{"formula": "hydroxylated monoclinic HfO2(-111) surface with 2.3 terminal and 2.3 bridging OH groups per nm²", "case": "reaction aniline → NHPh* + H* (by N-H scission), surface cell area 1.31 nm²", "xc": "rev-vdW-DF2//r2SCAN+rVV10", "remark": "r2SCAN+rVV10 missed its lab check on barriers; the reference surface relaxed to a lower form; the surface rearranged as it relaxed", "ETS relative to the separated reactants [eV]": -0.59}
{"formula": "amorphous Al2O3 with 7.2 OH/nm²", "case": "reaction O-H* + MoOF4 → O-MoOF3* + HF at a full inhibitor layer of bis(dimethylamino)dimethylsilane (bound by SiMe2(NMe2)2 + H* → SiC4H12N* + C2H7N; 1.8 per nm²), surface cell area 1.11 nm²", "xc": "r2SCAN+rVV10", "remark": "not checked against measurements; a higher saddle may lie on the way; one patch of a glass that a learned potential made; the slab has a lower form", "ETS relative to the separated reactants [eV]": -0.96, "ETS − EIS, with the adsorbed state as initial state (IS) [eV]": 0.47, "shift of the transition-state energy by the inhibitor, inhibited less uninhibited surface, each at its best site [eV]": 0.36}